r²SCAN+rVV10 predicts that AlEt3 adsorbed on Si(100)-(2×1), with one F on each dimer atom (coverage 0.85 per nm², intact) (remark: not checked against measurements; counts from the monomer, though the vapour can be largely dimers; at best metastable, as a reacted form is lower in r2SCAN+rVV10) has a ΔE_ads (negative means binding) of -0.75 eV.
RPBE//rev-vdW-DF2 gives SiH4 on NbSi2(10-12) with Si termination and an F precoverage of 16.3 per nm² (1.53 nm² of surface per periodic cell) (remark: the same calculation in rev-vdW-DF2 missed its lab check on clean surfaces; the surface itself rearranges; it may split as it lands; the layer has a lower arrangement that the search missed; may include a further rebuilding of the surface) a binding energy to the surface (negative if bound) of 0.13 eV.
optB88-vdW//rev-vdW-DF2 predicts that MoOCl3* on Al-precovered Mo(110), 14.3 Al nm⁻² (1.12 nm² of surface per periodic cell) (remark: the same calculation in rev-vdW-DF2 missed its lab check on clean surfaces; it may split as it lands) has a binding energy to the surface (negative if bound) of -3.51 eV.
r²SCAN+rVV10 gives WCl5 adsorbed on the bare (111) facet of Al (undissociated, 0.91 molecules/nm²) (remark: this method missed its lab check) a ΔE_ads (negative means binding) of -2.90 eV.
RPBE//rev-vdW-DF2 predicts that fluorine adatom on the (111) surface of platinum (remark: the same calculation in rev-vdW-DF2 missed its lab check) has a binding energy to the surface (negative if bound) of -2.67 eV and a formation energy w.r.t. HF(g) + H2(g) of 1.01 eV.
r²SCAN+rVV10 gives C2H6 on an isolated monolayer of WS2 (undissociated, 0.72 molecules/nm²) (remark: not checked against measurements) a ΔE_ads (negative means binding) of -0.19 eV.
r²SCAN+rVV10//rev-vdW-DF2 gives SiCl4 adsorbed at 1.3 iPr-amd nm⁻² precoverage on the Si-terminated CoSi2(111) surface (1.49 nm² cell, iPr-amd: N,N'-diisopropylacetamidinate) (remark: the same calculation in rev-vdW-DF2 missed its lab check on clean surfaces) a binding energy to the surface (negative if bound) of -0.47 eV.
rev-vdW-DF2 predicts that Si2Cl6 adsorbed on Si-terminated C54-TiSi2(111) precovered with 1.7 C6H6 per nm² (1.82 nm² cell) (remark: this method missed its lab check on clean surfaces) has a binding energy to the surface (negative if bound) of -0.72 eV.
rev-vdW-DF2//r²SCAN+rVV10 gives SiH2(NHtBu)2 adsorbed on bare Si0.5Ge0.5(100), with buckled dimers (p(2×2)) (undissociated, 0.41 molecules/nm²) (remark: the same calculation in r2SCAN+rVV10 missed its lab check; one random arrangement of the alloy; at best metastable, as a reacted form is lower in r2SCAN+rVV10) a ΔE_ads (negative means binding) of -1.33 eV.
optB88-vdW//rev-vdW-DF2 gives atomic F adsorbed on Al-terminated γ-TiAl(110) precovered with 21.2 F per nm² (1.37 nm² cell) (remark: the same calculation in rev-vdW-DF2 missed its lab check on clean surfaces; the surface itself rearranges; an adsorbed state may be short-lived; the layer has a lower arrangement that the search missed; may include a further rebuilding of the surface; the layer is metastable) a binding energy to the surface (negative if bound) of -6.46 eV.
r²SCAN+rVV10//rev-vdW-DF2 gives CH3NC(CH3)NCH2* on B-precovered Ru(10-15), 23.6 B nm⁻² (1.35 nm² of surface per periodic cell) (remark: the same calculation in rev-vdW-DF2 missed its lab check on clean surfaces; the surface itself rearranges; the search may have missed a lower arrangement of the layer) a binding energy to the surface (negative if bound) of -5.33 eV and a change in adsorption energy relative to the clean surface (positive = weaker binding) of -1.21 eV.
r²SCAN+rVV10//rev-vdW-DF2 gives Pt(CH3)2(CO)2/PtSi(011) (b < a < c setting, Si-terminated) with 5.7 Cl/nm² preadsorbed (1.58 nm² of surface per periodic cell) (remark: the same calculation in rev-vdW-DF2 missed its lab check on clean surfaces; the surface itself rearranges) a binding energy to the surface (negative if bound) of -0.46 eV.